Computed values

With r2SCAN, we obtain for the (010) surface of Ca2Pd2Bi (C2/c) (8.5 Å film) a work function φ of 3.49 eV.
With PBEsol, we obtain for a neutral Fe vacancy (V<sub>Fe</sub>) (next to 1 Co and 11 Ni) in CoFe<sub>3</sub>Ni<sub>8</sub> (Cmmm) (24-atom supercell, referenced to the pure elements) a defect formation enthalpy ΔH<sub>f</sub> of 1.93 eV.
Calculations on the Al<sub>2</sub>Co<sub>3</sub>Mg (110) surface (P4/mmm) (t<sub>film</sub> = 8.1 Å) with LDA yield an average DOS within approximately ±0.2 eV of the Fermi level of 1.221 states/eV per atom, a spin polarization near the Fermi level of -56.48 % and a maximum site-projected spin moment of 0.741 Bohr magnetons.
Calculations on a neutral O vacancy (V<sub>O</sub>) in Ba<sub>2</sub>BiFeO<sub>6</sub> (I4/mmm) (30-site supercell) with r2SCAN+rVV10 (remark: not the ground state) yield an average DOS within approximately ±0.4 eV of the Fermi level of 0.098 states/eV per atom, a spin polarization near the Fermi level of 62.85 %, a net spin magnetic moment per cell of 11.03 Bohr magnetons and a maximum site-projected spin moment of 3.338 Bohr magnetons.
Calculations on the Bi<sub>2</sub>Mg<sub>6</sub>N (111) surface (Fm-3m) (t<sub>film</sub> = 10.4 Å) with r2SCAN yield a mean nearest-neighbour distance of 2.409 Å, a slab thickness between the outermost nuclei of 8.145 Å and a closest atom–atom distance of 2.171 Å.
Calculations on a neutral Ni antisite on the Ti site (Ni<sub>Ti</sub>) (next to 4 Co, 2 Ni and 5 Si) in CoNiSi<sub>2</sub>Ti<sub>2</sub> (Pmc2<sub>1</sub>) (24-site supercell) with HSE03 (remark: doubtful: the average over energy may be far from the value at the Fermi level itself, and can even change the other way) yield an average DOS within approximately ±0.4 eV of the Fermi level of 0.531 states/eV per atom.
Calculations on a neutral W vacancy (site 3 of 3) in Ta2W3S9Se (R3m) (45-atom cell, from the pure elements) with r2SCAN+rVV10+SOC (remark: doubtful: it includes the strain energy of another functional's geometry) yield a defect formation enthalpy ΔH<sub>f</sub> of 5.53 eV.
With LDA, we obtain for As substituting for Sb (8-fold site) in CuZr2Sb3 (P-4m2) (1 in 12) an average DOS within approximately ±0.4 eV of the Fermi level of 0.536 states/eV per atom.
With PET-OMat-S (machine-learned potential), we obtain for Li<sub>12</sub>NiPt (P2/m) an isotropic aggregate V<sub>S</sub> of 1.645 km/s and a θ<sub>D</sub> from the mean sound velocity of 219.8 K.
With MVS, we obtain for the (110) surface of RuRhAl2 (Fm-3m) (4.2 Å film) (remark: doubtful) an average DOS within approximately ±0.2 eV of the Fermi level of 0.919 states/eV per atom.
With PET-OMat-S (machine-learned potential), we obtain for CoCu<sub>10</sub>Ni<sub>5</sub> (Cmmm) a ΔE<sub>f</sub> of 0.05 eV/atom.
With HSE06, we obtain for I<sub>6</sub>K<sub>2</sub>LaRb (R3) a calculated maximum gap around the Fermi energy of 4.774 eV and a calculated electronic gap between occupied and empty levels of 4.774 eV.